DFT results

La3SbO3 (space group P-1, #2), germanium at the antimony position, site fraction 1/4 | r²SCAN+D3(BJ) (remark: doubtful) | substitution energy: 1.61 eV
V11Ru (space group C2/m, #12) | HSE06 | density of states within about 0.4 eV of the Fermi level: 0.988 states/eV per atom
Sr2Cu2HfSe5 (space group C2/m), (010) surface, 8.0 Å film | HSE06 (remark: doubtful: it includes the strain energy of another functional's geometry) | surface energy: 0.44 J/m²
MgV5Ru6 (space group Immm), (001) surface, 6.3 Å film | HSE06 | calculated band gap: 0.00 eV